Relaxed structures from a DFT study of these cases:
- C on O's site with added H near the interface of amorphous HfO2 on amorphous InGaZn4O7
- C on O's site near the interface of amorphous HfO2 on amorphous InGaZn4O7

They can include metastable forms and reference structures, such as a clean host or a free molecule. Learned potentials proposed many of the starting structures, and made any amorphous part.

A periodic cell (CGa11Hf40In11O156Zn44, charge -2), relaxed in r2SCAN:
263
Lattice="11 0 0 0 11 0 0 0 26.5684" pbc="T T T"
O 4.394 8.569 0.114
O 10.924 7.073 0.528
O 2.942 6.439 0.672
In 1.482 2.479 0.846
O 6.76 8.93 0.922
O 9.719 9.453 0.85
Zn 7.337 7.073 1.111
Zn 0.141 10.758 1.059
O 6.174 5.508 1.286
O 1.899 9.942 1.312
Zn 5.883 1.756 1.449
O 1.27 4.441 1.468
Zn 2.891 8.333 1.488
O 5.168 10.941 1.477
In 7.991 10.468 1.586
O 10.855 1.542 1.999
Zn 4.439 5.964 1.992
Zn 3.328 0.021 2.133
O 7.802 1.426 2.228
Zn 10.156 7.884 2.18
O 2.634 1.812 2.462
Zn 5.535 9.118 2.542
O 5.37 3.221 2.554
O 8.887 4.105 2.649
Zn 6.909 4.325 2.695
Ga 9.289 2.34 2.753
O 8.409 7.226 2.768
O 4.247 7.755 2.88
Zn 1.475 5.152 3.217
O 3.46 5.369 3.595
O 0.105 6.494 3.624
O 7.049 9.945 3.577
Zn 0.974 1.799 3.701
In 3.739 3.163 3.773
O 10.252 9.154 3.891
O 4.001 10.521 3.972
In 9.026 5.687 4.118
O 1.695 3.488 4.401
Zn 5.784 0.173 4.453
O 9.937 1.852 4.487
O 2.19 8.339 4.529
Zn 8.203 8.687 4.483
O 7.073 4.854 4.61
Ga 3.591 6.979 4.65
Zn 10.126 10.92 4.714
Ga 0.406 7.939 4.753
O 5.055 2 5.042
O 1.276 0.265 5.057
Ga 2.754 10 5.164
Zn 6.395 3.316 5.489
O 8.265 7.182 5.67
O 5.045 7.357 5.747
Zn 1.02 4.662 5.864
O 10.027 4.937 5.858
Zn 9.557 3.028 6.099
O 2.38 6.059 6.133
Zn 6.519 6.102 6.11
O 8.863 10.356 6.087
O 5.98 10.757 6.452
Ga 1.205 1.333 6.601
O 0.103 7.933 6.569
Zn 4.711 1.303 6.818
O 7.774 2.369 6.751
O 0.462 2.972 6.892
O 5.358 4.44 6.87
Zn 5.3 8.898 6.906
O 3.268 9.467 6.895
Ga 7.665 0.452 6.965
In 9.455 6.558 7.336
Zn 10.173 9.559 7.342
O 2.866 1.115 7.374
Zn 3.698 5.254 7.385
Zn 1.94 7.639 7.523
O 0.108 0.285 7.669
O 7.606 5.563 7.981
In 6.628 3.635 8.42
Ga 2.66 10.483 8.475
O 5.239 2.001 8.573
Zn 0.673 3.914 8.648
O 3.408 6.808 8.646
O 10.784 5.632 8.703
O 6.153 8.305 8.704
O 9.361 8.412 8.734
O 7.656 0.214 8.789
O 2.623 4.119 8.877
O 1.502 9.084 8.888
Zn 3.316 2.341 9.231
Ga 0.236 0.989 9.38
Zn 4.317 8.294 9.541
Zn 5.766 0.476 9.648
In 6.782 6.433 9.717
O 4.171 10.256 9.652
O 2.026 0.802 9.81
O 10.699 2.667 9.776
In 7.712 9.335 9.912
O 5.371 4.895 10.121
In 10.914 8.994 10.251
O 10.081 10.986 10.344
Zn 8.295 1.342 10.443
O 7.442 3.115 10.421
In 3.315 5.525 10.368
Ga 10.408 5.923 10.462
O 8.578 6.042 10.868
O 4.012 2.119 11.096
O 0.592 7.186 11.06
O 6.915 10.996 11.217
Zn 5.625 3.261 11.316
O 3.748 7.471 11.311
O 6.638 7.787 11.377
O 9.123 8.945 11.501
In 3.358 0.037 11.579
Zn 8.581 4.217 11.65
Zn 10.882 2.652 11.716
O 10.653 4.595 11.743
O 1.56 9.979 12.036
Zn 2.07 8.11 12.071
Zn 9.466 10.742 12.239
O 9.201 1.712 12.324
O 2.652 4.83 12.255
Zn 2.84 2.801 12.524
Zn 8.303 7.472 12.464
Ga 5.156 7.917 12.492
O 4.715 9.703 12.684
O 1.075 1.962 13.034
Zn 0.858 5.473 13.042
Zn 6.418 10.711 13.122
O 5.421 3.51 13.239
O 3.775 0.945 13.545
O 8.327 4.112 13.59
O 5.377 6.478 13.678
O 1.476 7.254 13.71
Zn 1.036 10.95 13.747
Zn 3.762 5.147 13.905
O 9.38 6.772 13.906
O 10.104 9.992 13.917
Ga 8.486 2.254 14.004
Zn 6.544 4.887 13.961
O 7.096 8.94 14.053
Zn 10.746 8.117 14.173
O 2.966 3.267 14.496
C 7.029 1.073 14.564
O 0.093 4.577 14.656
Zn 3.971 10.293 14.673
Hf 4.822 2.202 14.775
Hf 0.999 2.775 15.032
O 2.067 9.774 15.005
O 4.322 8.371 15.057
Hf 8.52 10.038 15.215
Hf 9.283 5.26 15.288
O 9.801 2.193 15.367
O 7.197 5.873 15.548
Hf 6.253 7.693 15.526
Hf 2.43 7.765 15.521
O 1.004 0.898 15.618
O 2.99 5.825 15.608
O 7.405 0.641 16.025
O 5.063 3.811 16.093
O 0.453 8.022 16.098
O 4.666 0.687 16.163
O 8.287 8.254 16.164
O 8.158 3.854 16.326
O 9.965 10.069 16.591
O 1.767 3.342 16.863
Hf 1.131 10.339 16.889
O 5.893 9.095 17.023
O 9.767 6.018 17.148
O 5.302 6.521 17.085
Hf 8.821 2.123 17.239
Hf 3.349 4.633 17.2
Hf 6.578 4.734 17.388
Hf 9.909 8.038 17.397
O 2.685 8.748 17.369
Hf 5.804 0.043 17.655
O 1.952 0.672 18.109
O 10.277 1.004 18.234
O 10.2 3.486 18.16
Hf 4.377 7.932 18.199
O 7.267 2.93 18.346
O 2.977 6.217 18.437
Hf 0.93 2.286 18.533
O 7.652 0.407 18.584
O 4.88 4.237 18.556
O 0.138 9.396 18.629
O 7.643 5.879 18.797
O 8.627 8.673 18.894
O 4.687 9.895 18.936
O 5.131 1.472 19.215
Hf 9.529 5.126 19.215
O 2.319 3.785 19.26
O 0.305 6.84 19.378
Hf 9.386 10.571 19.474
O 5.552 7.441 19.827
Hf 4.176 3.222 20.127
Hf 7.187 2.016 20.235
Hf 1.82 5.647 20.155
Hf 7.61 7.64 20.269
Hf 1.024 8.729 20.32
O 8.591 3.681 20.434
O 0.627 1.979 20.535
O 2.373 10.271 20.548
Hf 4.336 10.942 20.56
O 8.959 1.131 20.692
O 10.919 4.646 20.74
O 2.7 7.555 20.72
O 8.982 6.415 20.95
O 10.864 10.323 21.021
O 5.898 3.366 21.13
O 3.335 1.623 21.199
O 3.586 4.979 21.228
O 8.35 9.507 21.245
O 6.229 0.432 21.295
Hf 9.979 2.716 21.558
Hf 4.673 7.348 21.685
Hf 1.561 0.669 21.843
O 4.688 9.434 21.902
O 10.968 7.966 22.03
O 6.692 7.972 22.137
O 1.392 5.881 22.338
Hf 10.201 5.874 22.497
O 5.783 5.851 22.608
O 7.879 2.487 22.66
Hf 6.612 10.021 22.676
Hf 9.891 9.82 22.82
O 10.807 1.12 22.918
O 1.742 3.21 22.952
Hf 6.574 4.032 22.978
O 1.62 9.707 23.018
O 10.299 3.905 23.191
Hf 2.955 4.633 23.175
O 3.576 7.215 23.381
Hf 1.554 7.691 23.424
O 8.281 5.445 23.452
O 8.296 10.849 23.529
O 4.64 3.454 23.625
O 8.85 8.208 23.734
O 2.32 0.957 23.797
Hf 7.1 7.053 24.081
O 5.745 0.578 24.154
O 10.963 6.702 24.444
Hf 0.545 2.413 24.479
O 6.086 8.866 24.48
Hf 7.76 1.453 24.649
O 10.761 9.65 24.728
Hf 4.071 1.839 24.83
Zn 9.152 4.085 24.902
O 2.459 5.608 24.886
O 7.194 3.532 24.968
Hf 1.84 10.383 25.045
O 9.549 2.051 25.098
O 5.591 6.066 25.224
O 2.136 8.35 25.261
Hf 3.893 7.097 25.496
O 2.415 2.865 25.578
Hf 9.846 8.071 25.63
O 10.997 4.067 25.717
O 3.694 10.975 25.708
O 8.168 6.997 25.891
O 0.808 0.855 26.041
Hf 5.574 10.125 26.059
O 7.313 0.295 26.267
O 5.134 2.535 26.346
Zn 5.914 4.349 26.266
Hf 1.085 5.606 26.418

A periodic cell (CGa11Hf40In11O156Zn44, charge -1, net moment 1 μB), relaxed in r2SCAN:
263
Lattice="11 0 0 0 11 0 0 0 26.5684" pbc="T T T"
O 4.396 8.568 0.116
O 10.93 7.077 0.542
O 2.945 6.436 0.665
In 1.464 2.486 0.849
O 6.759 8.931 0.928
O 9.713 9.456 0.868
Zn 7.335 7.073 1.117
Zn 0.134 10.763 1.059
O 6.168 5.512 1.299
O 1.891 9.949 1.322
Zn 5.88 1.758 1.45
O 1.264 4.448 1.476
Zn 2.879 8.337 1.464
O 5.162 10.942 1.492
In 7.983 10.471 1.593
O 10.845 1.544 2.016
Zn 4.429 5.976 1.989
Zn 3.318 0.03 2.135
Zn 10.152 7.888 2.188
O 7.793 1.423 2.258
O 2.617 1.821 2.472
Zn 5.528 9.118 2.536
O 5.365 3.223 2.561
O 8.88 4.104 2.671
Zn 6.902 4.332 2.706
Ga 9.282 2.339 2.771
O 8.407 7.23 2.78
O 4.225 7.769 2.873
Zn 1.457 5.157 3.223
O 3.442 5.384 3.601
O 0.099 6.502 3.641
O 7.035 9.946 3.585
Zn 0.967 1.812 3.717
In 3.724 3.179 3.761
O 10.243 9.163 3.911
O 3.978 10.549 3.987
In 9.023 5.69 4.128
Zn 5.769 0.196 4.433
O 1.694 3.501 4.422
O 9.935 1.861 4.508
O 2.176 8.35 4.541
Zn 8.196 8.692 4.486
O 7.067 4.864 4.621
Ga 3.581 7.001 4.634
Zn 10.121 10.928 4.737
Ga 0.394 7.945 4.771
O 5.03 2.034 5.046
O 1.262 0.283 5.087
Ga 2.733 10.015 5.171
Zn 6.372 3.34 5.503
O 8.262 7.185 5.674
O 5.036 7.371 5.708
Zn 1.037 4.676 5.898
O 10.036 4.948 5.866
Zn 9.558 3.046 6.116
Zn 6.509 6.13 6.105
O 8.861 10.368 6.11
O 2.38 6.085 6.189
O 5.977 10.806 6.423
Ga 1.189 1.342 6.64
O 0.097 7.936 6.585
Zn 4.689 1.31 6.809
O 7.765 2.395 6.754
Zn 5.299 8.929 6.845
O 0.465 2.992 6.919
O 5.349 4.48 6.89
O 3.257 9.47 6.896
Ga 7.66 0.475 6.966
In 9.455 6.57 7.334
O 2.856 1.113 7.399
Zn 3.709 5.314 7.442
Zn 10.184 9.565 7.366
Zn 1.989 7.68 7.553
O 0.074 0.31 7.695
O 7.62 5.54 7.983
In 6.602 3.654 8.436
O 6.24 8.324 8.462
Ga 2.672 10.459 8.495
O 5.225 2.025 8.555
Zn 0.635 3.918 8.698
O 10.691 5.606 8.748
O 3.473 6.878 8.73
O 9.356 8.411 8.749
O 7.657 0.263 8.79
O 2.593 4.159 8.902
O 1.447 9.108 8.878
Zn 3.298 2.37 9.221
Ga 0.237 0.952 9.426
In 6.758 6.476 9.644
O 4.198 10.243 9.646
Zn 5.755 0.54 9.675
Zn 4.545 8.295 9.659
O 2.038 0.798 9.826
O 10.674 2.63 9.793
In 7.678 9.365 9.861
O 5.352 4.93 10.101
In 10.874 8.975 10.286
O 7.388 3.148 10.448
In 3.295 5.555 10.408
O 10.078 10.943 10.385
Zn 8.283 1.386 10.462
Ga 10.29 5.956 10.489
O 8.454 6.111 10.926
O 6.298 8.041 10.995
O 4.027 2.138 11.07
O 0.535 7.17 11.074
O 6.918 0.065 11.207
Zn 5.564 3.348 11.348
In 3.367 0.023 11.547
O 3.725 7.394 11.499
O 8.987 8.902 11.528
Zn 10.81 2.655 11.736
Zn 8.489 4.265 11.68
O 10.534 4.594 11.732
O 1.573 9.943 11.996
Zn 2.029 8.075 12.099
O 2.538 4.732 12.219
Zn 9.374 10.698 12.249
O 9.157 1.688 12.341
Zn 2.769 2.684 12.499
Zn 8.143 7.46 12.561
Ga 5.164 7.993 12.558
O 4.775 9.799 12.659
O 1.009 1.916 13.019
Zn 0.756 5.438 13.032
Zn 6.464 10.825 13.119
O 5.244 3.728 13.274
O 6.337 6.808 13.396
O 3.775 0.979 13.478
O 8.292 4.116 13.613
O 1.432 7.18 13.716
Zn 1.049 10.892 13.704
Zn 3.575 4.883 13.897
O 9.398 6.757 13.941
O 10.149 9.992 13.901
Ga 8.467 2.277 14.021
Zn 6.528 4.941 13.988
O 7.195 9.179 14.135
Zn 10.735 8.102 14.219
O 2.88 3.138 14.524
C 6.965 1.186 14.585
O 0.048 4.487 14.643
Zn 4.043 10.245 14.565
O 4.443 8.128 14.682
Hf 4.79 2.166 14.801
O 2.191 9.7 14.899
Hf 0.937 2.68 15.045
Hf 9.292 5.261 15.311
Hf 8.625 10.136 15.268
O 9.776 2.046 15.378
Hf 2.527 7.704 15.416
O 3.052 5.744 15.54
Hf 6.415 7.726 15.474
O 1.057 0.789 15.569
O 7.22 5.852 15.619
O 7.366 0.679 16.018
O 4.62 0.633 16.12
O 5.031 3.758 16.116
O 0.565 8.007 16.107
O 8.377 8.303 16.166
O 8.185 3.829 16.338
O 10.096 10.046 16.612
O 1.726 3.296 16.858
O 5.841 9.106 16.921
Hf 1.251 10.262 16.85
O 5.338 6.545 17.036
Hf 3.328 4.578 17.201
O 9.807 6.018 17.152
O 2.834 8.723 17.221
Hf 8.801 2.108 17.271
Hf 6.583 4.724 17.399
Hf 10.019 8.025 17.423
Hf 5.797 0.031 17.629
O 1.958 0.643 18.09
O 10.205 3.474 18.162
Hf 4.425 7.887 18.185
O 10.257 1.006 18.267
O 7.252 2.917 18.362
O 2.97 6.202 18.384
Hf 0.925 2.25 18.539
O 7.655 0.374 18.562
O 4.869 4.246 18.556
O 0.24 9.379 18.633
O 7.656 5.851 18.785
O 8.697 8.649 18.898
O 4.734 9.863 18.93
O 5.125 1.456 19.195
O 2.323 3.772 19.236
Hf 9.539 5.111 19.212
O 0.306 6.834 19.365
Hf 9.406 10.562 19.482
O 5.592 7.417 19.829
Hf 4.177 3.209 20.125
Hf 1.827 5.637 20.136
Hf 7.185 2.004 20.249
Hf 7.639 7.646 20.28
O 8.601 3.663 20.436
Hf 1.042 8.719 20.352
O 0.634 1.965 20.545
Hf 4.346 10.927 20.543
O 2.386 10.26 20.553
O 8.954 1.112 20.701
O 10.931 4.639 20.74
O 2.727 7.538 20.677
O 8.987 6.399 20.953
O 10.869 10.312 21.028
O 5.897 3.358 21.129
O 3.342 1.61 21.194
O 3.58 4.96 21.217
O 8.351 9.499 21.243
O 6.224 0.428 21.298
Hf 9.982 2.7 21.562
Hf 4.686 7.343 21.68
Hf 1.573 0.659 21.852
O 4.698 9.423 21.891
O 10.966 7.954 22.049
O 6.704 7.963 22.146
O 1.4 5.885 22.33
Hf 10.21 5.86 22.494
O 5.778 5.843 22.613
O 7.875 2.479 22.66
Hf 6.61 10.015 22.683
Hf 9.895 9.818 22.833
O 10.813 1.107 22.924
O 1.748 3.205 22.957
Hf 6.573 4.027 22.981
O 1.623 9.694 23.022
O 10.304 3.893 23.193
Hf 2.959 4.632 23.17
O 3.577 7.224 23.374
Hf 1.55 7.678 23.447
O 8.285 5.441 23.455
O 8.295 10.845 23.533
O 4.64 3.45 23.628
O 2.324 0.951 23.804
O 8.849 8.213 23.752
Hf 7.106 7.048 24.088
O 5.744 0.568 24.165
Hf 0.547 2.411 24.482
O 10.96 6.69 24.463
O 6.08 8.859 24.486
Hf 7.76 1.451 24.652
O 10.766 9.646 24.74
Hf 4.069 1.842 24.84
Zn 9.154 4.083 24.905
O 2.455 5.62 24.875
O 7.194 3.529 24.969
O 9.55 2.048 25.1
Hf 1.84 10.382 25.053
O 5.596 6.062 25.23
O 2.139 8.351 25.276
Hf 3.903 7.099 25.488
O 2.414 2.865 25.587
Hf 9.845 8.068 25.641
O 0 4.061 25.727
O 3.692 10.977 25.723
O 8.17 6.992 25.903
O 0.807 0.856 26.05
Hf 5.572 10.127 26.059
O 7.307 0.304 26.281
Zn 5.916 4.351 26.27
O 5.135 2.539 26.355
Hf 1.085 5.61 26.416

A periodic cell (CGa11Hf40In11O156Zn44), relaxed in r2SCAN:
263
Lattice="11 0 0 0 11 0 0 0 26.5684" pbc="T T T"
O 4.409 8.579 0.184
O 10.957 7.085 0.538
O 2.965 6.458 0.688
In 1.468 2.482 0.831
O 9.745 9.468 0.832
O 6.79 8.931 0.931
Zn 0.2 10.741 1.044
Zn 7.356 7.069 1.108
O 6.193 5.506 1.306
Zn 5.908 1.757 1.431
O 1.298 4.445 1.487
Zn 2.883 8.332 1.506
O 1.882 9.925 1.543
O 5.177 10.946 1.502
In 8.014 10.48 1.565
O 10.872 1.54 2.009
Zn 4.46 5.998 1.994
Zn 3.347 0.036 2.176
O 7.834 1.426 2.234
Zn 10.186 7.902 2.168
O 2.642 1.835 2.461
Zn 5.549 9.125 2.521
O 5.417 3.197 2.588
O 8.91 4.109 2.681
Zn 6.934 4.333 2.7
Ga 9.315 2.343 2.756
O 8.443 7.24 2.776
O 4.268 7.77 2.926
Zn 1.506 5.169 3.22
O 3.486 5.384 3.615
O 7.061 9.962 3.581
Zn 0.999 1.808 3.697
In 3.75 3.176 3.745
O 0.134 6.507 3.654
O 10.252 9.175 3.915
O 4.007 10.569 4.027
In 9.049 5.703 4.125
O 1.726 3.493 4.424
Zn 8.211 8.681 4.439
Zn 5.798 0.183 4.458
O 9.954 1.87 4.502
O 7.092 4.877 4.624
O 2.202 8.364 4.587
Ga 3.608 7.009 4.66
Zn 10.125 10.939 4.737
Ga 0.415 7.966 4.767
O 1.279 0.296 5.09
O 5.05 2.03 5.06
Ga 2.754 10.033 5.193
Zn 6.377 3.351 5.479
O 8.275 7.211 5.671
O 5.041 7.38 5.79
Zn 1.029 4.686 5.864
O 10.031 4.965 5.872
Zn 9.558 3.057 6.099
O 2.373 6.082 6.15
Zn 6.53 6.137 6.105
O 8.877 10.422 6.131
O 5.992 10.802 6.462
Ga 1.196 1.375 6.622
O 0.093 7.973 6.582
Zn 4.698 1.322 6.824
O 7.77 2.417 6.76
O 0.461 3.015 6.9
O 5.353 4.478 6.867
Zn 5.297 8.947 6.912
O 3.277 9.526 6.929
Ga 7.667 0.499 6.999
In 9.452 6.608 7.342
O 2.856 1.169 7.402
Zn 3.705 5.309 7.396
Zn 10.181 9.605 7.385
Zn 1.91 7.671 7.556
O 0.091 0.347 7.693
O 7.59 5.609 7.967
In 6.599 3.694 8.425
Ga 2.637 10.527 8.501
O 5.236 2.05 8.563
Zn 0.678 3.982 8.652
O 10.785 5.699 8.7
O 3.399 6.867 8.654
O 6.145 8.366 8.688
O 7.635 0.276 8.818
O 9.34 8.459 8.756
O 2.628 4.175 8.864
O 1.449 9.145 8.884
Zn 3.292 2.388 9.236
Ga 0.216 1.049 9.406
Zn 4.317 8.352 9.556
Zn 5.73 0.559 9.695
In 6.779 6.5 9.698
O 4.152 10.307 9.673
O 2.003 0.836 9.829
O 10.72 2.74 9.775
In 7.698 9.405 9.93
O 5.364 4.959 10.069
In 10.902 9.085 10.316
O 10.064 0.067 10.388
O 7.421 3.179 10.391
In 3.298 5.588 10.374
Zn 8.275 1.398 10.492
Ga 10.376 6.003 10.457
O 8.545 6.113 10.821
O 4.001 2.146 11.073
O 0.565 7.256 11.063
O 6.874 0.054 11.234
Zn 5.599 3.308 11.277
O 3.723 7.546 11.311
O 6.598 7.863 11.319
O 9.091 9.049 11.514
In 3.316 0.087 11.603
Zn 10.869 2.741 11.72
Zn 8.529 4.329 11.68
O 10.595 4.664 11.729
Zn 2.04 8.125 12.129
O 1.522 10.015 12.076
O 2.632 4.847 12.192
O 9.177 1.807 12.31
Zn 9.436 10.822 12.334
Zn 8.255 7.628 12.537
Ga 5.153 7.997 12.479
Zn 2.833 2.875 12.561
O 4.698 9.774 12.73
O 1.045 2.063 13.054
O 5.364 3.517 13.174
Zn 0.434 5.699 13.17
Zn 6.438 10.735 13.154
O 3.685 1.042 13.525
O 8.234 4.232 13.6
O 5.268 6.557 13.666
O 9.58 6.752 13.673
Zn 0.978 0.001 13.795
Zn 3.57 5.311 13.832
O 1.47 7.307 13.777
O 7.137 8.786 13.946
Ga 8.445 2.373 13.985
Zn 6.409 4.912 13.95
O 10.01 10.071 14.018
Zn 10.697 8.251 14.243
C 7.012 1.157 14.545
O 2.917 3.387 14.602
Hf 4.801 2.261 14.736
Zn 3.931 10.407 14.706
O 10.93 4.662 14.787
Hf 0.866 2.86 15.026
O 2.057 9.856 15.078
O 4.327 8.517 15.183
O 9.754 2.247 15.337
Hf 9.149 5.573 15.387
Hf 8.334 9.95 15.369
Hf 6.142 7.715 15.533
O 0.899 0.958 15.613
O 3.046 5.925 15.615
O 7.025 5.862 15.552
Hf 2.429 7.86 15.601
O 8.626 7.848 15.927
O 7.432 0.847 15.989
O 5.105 3.842 16.049
O 4.662 0.745 16.124
O 0.456 8.143 16.131
O 8.229 3.991 16.392
O 6.615 9.461 16.529
O 9.763 10.029 16.727
O 1.671 3.339 16.881
Hf 1.002 10.431 16.909
Hf 3.308 4.517 17.015
Hf 8.849 2.187 17.209
O 5.305 6.777 17.227
O 9.874 5.954 17.287
Hf 6.556 4.756 17.432
Hf 5.912 0.101 17.535
Hf 9.975 7.965 17.475
O 2.625 8.691 17.489
O 2.002 0.661 18.081
O 10.363 0.953 18.137
O 7.266 2.987 18.343
O 10.198 3.423 18.262
O 2.838 6.021 18.334
O 7.716 0.495 18.539
O 4.81 4.229 18.484
Hf 4.064 7.706 18.509
Hf 0.947 2.256 18.554
O 0.134 9.393 18.657
O 4.887 9.767 18.71
O 7.637 5.879 18.81
O 8.578 8.656 18.83
O 5.165 1.451 19.131
O 2.3 3.68 19.347
Hf 9.495 5.076 19.251
O 0.358 6.866 19.428
Hf 9.402 10.548 19.397
O 5.599 7.37 19.893
Hf 4.191 3.18 20.091
Hf 1.827 5.552 20.146
Hf 7.215 1.995 20.2
Hf 7.625 7.646 20.271
Hf 1.055 8.685 20.302
O 2.89 7.523 20.433
O 2.434 10.204 20.434
Hf 4.383 10.867 20.364
O 8.575 3.662 20.495
O 8.998 1.107 20.65
O 0.645 1.927 20.553
O 10.929 4.627 20.755
O 9.007 6.412 20.948
O 10.916 10.297 21.002
O 3.389 1.525 21.116
O 5.909 3.333 21.112
O 6.239 0.397 21.214
O 3.621 4.97 21.191
O 8.403 9.484 21.194
Hf 10.002 2.661 21.566
Hf 4.738 7.357 21.723
Hf 1.623 0.591 21.785
O 4.701 9.438 21.82
O 10.986 7.97 22.056
O 6.721 8.001 22.173
O 1.446 5.95 22.295
Hf 10.232 5.853 22.479
O 7.907 2.433 22.671
O 5.81 5.846 22.654
Hf 6.549 10.069 22.689
Hf 9.865 9.804 22.755
O 10.869 1.094 22.908
Hf 6.628 4.01 22.946
O 1.823 3.303 22.99
O 1.773 9.677 22.955
O 10.342 3.877 23.193
Hf 3.055 4.71 23.168
O 8.316 5.436 23.439
O 3.55 7.209 23.357
Hf 1.523 7.699 23.486
O 8.287 10.821 23.518
O 4.693 3.464 23.628
O 2.358 0.991 23.743
O 8.857 8.203 23.753
O 5.755 0.551 24.129
Hf 7.126 7.045 24.087
Hf 0.607 2.425 24.439
O 10.968 6.659 24.476
O 6.009 8.827 24.497
Hf 7.806 1.45 24.642
O 10.855 9.567 24.63
Hf 4.094 1.86 24.822
Zn 9.197 4.068 24.902
O 2.49 5.638 24.905
O 7.235 3.529 24.953
Hf 1.879 10.406 24.958
O 9.595 2.027 25.082
O 5.604 6.077 25.256
O 2.19 8.395 25.287
Hf 3.925 7.139 25.501
O 2.449 2.842 25.597
Hf 9.867 8.069 25.621
O 0.041 4.037 25.742
O 3.706 10.981 25.702
O 8.195 6.989 25.902
O 0.85 0.818 26.029
Hf 5.573 10.121 26.065
Zn 5.942 4.36 26.243
O 7.306 0.299 26.267
O 5.174 2.54 26.341
Hf 1.11 5.606 26.424
